Q: What does r2SCAN give for the recoil ejection of NH from the surface of GaN(10-10) terminated by one OH per surface Ga atom and one H per surface N atom (kick along the outward normal to the group NH as a whole, which has 3 N-Ga bonds to the surface and whose N lies 2.22 Å below the highest atom, 0.99 nm² cell at 0 K)?
A: The average N-Ga bond length to the surface before the kick is 1.94 angstrom, the d(N-H) within the group, prior to the kick is 1.03 angstrom, the total Bader charge of the group before recoil is -1.05 e, the initial Bader charge of the N recoil atom is -1.53 e and the mean partial charge from Bader analysis on the gallium attached to it before momentum transfer is 1.65 e.